DFT results

## (1 1 0) RuPtNi3Al5 surface in P4mm, 6.3 Å slab
HSE06 results
work function: 4.8 eV